Simulation summary

Task: estimate the GW (G₀W₀@r2SCAN) result for Sn3Si3N8 (C2) (+1.5% uniaxial strain along [001], other dimensions held).
Answer: calculated band gap 2.75 eV